First-principles data

| Compound | Space group | System | Functional | Remark | Result | lab value |
|---|---|---|---|---|---|---|
| In2AlP2Bi | P-3m1 | - | HSE | - | calculated bandgap energy 0.0 eV | - |
| wurtzite cadmium monoxide | P63mc | - | HLE16 | - | calculated bandgap energy 1.7 eV | CdO (Fm-3m): optical gap 2.2 eV |
| NaAg3HfS4 | P-43m | - | GGA-PBEsol | without LO-TO splitting | highest-frequency Γ mode without LO–TO splitting 371 cm^-1 | - |
| CaSnSeO6 | P312 | - | GGA-PBEsol | - | volume per atom 13 Å3/atom | - |
| HfIrSi2 | Pmn21 | - | HSE | - | lowest ω_opt(Γ) (< 0 if imaginary) 76.85 cm^-1 | - |
| ZrGe2C3 | Imm2 | keeping the ZrSi2C3 lattice | TASK | - | calculated bandgap energy 1.1 eV | - |
| ordered In0.6Al0.4P0.4As0.6 | R3m | - | GGA-PBEsol | without LO-TO splitting | highest-frequency Γ mode without LO–TO splitting 377 cm^-1 | - |
| AlBAs2 | P-4m2 | +1.6% uniaxial strain along [001], other dimensions held | MS2 | - | energy difference ΔE with respect to the unstrained lattice 2.861 meV/atom; stress along the uniaxial loading direction (positive for tension) 3.182 GPa | - |